Computed values

amorphous InGaZnO_x (In/Ga/Zn molar ratio 10/1/1), In atom (bonded to 6 O at 2.09 to 2.41 Å), undefected host, quenched structure no. 2 by LAK on r2SCAN geometries (remark: such values missed their lab check, which had only other elements; a learned potential made the glass) → ¹¹⁵In NQCC (C_Q) 201 MHz
dissociation AlF* → Al* + F* on Al/Rh-terminated RhAl(110) by r2SCAN+rVV10//rev-vdW-DF2 (remark: the same calculation in rev-vdW-DF2 missed its lab check) → activation energy from the adsorbed reactant 1.84 eV, energy of the activated complex relative to the reactant in the gas phase -1.58 eV
reaction 2 Co(acac)3(g) + 9 Al(CH3)3(g) → Co2Al9(s) + 1/2 CH3CHCH2(g) + 27/2 C2H4(g) + 12 CO(g) + 33/2 CH4(g), acac: acetylacetonate by optB88-vdW//rev-vdW-DF2 (remark: this method missed its lab check, putting depositions too far uphill) → ΔE_rxn (electronic) 13.35 eV, reaction free energy ΔG(T = 200 °C, pi = 1 bar for each gas) -7.85 eV, reaction free energy ΔG(T = 300 °C, pi = 1 bar for each gas) -11.92 eV, reaction free energy ΔG(T = 400 °C, pi = 1 bar for each gas) -15.90 eV
the gas-phase dissociation (SiF3)2O⁻ → SiF3O + SiF3⁻, parent molecule: hexafluorodisiloxane by ωB97M-V//ωB97X-D3(BJ) (remark: not checked against measurements; the ion is at best metastable) → E_diss at 0 K 3.83 eV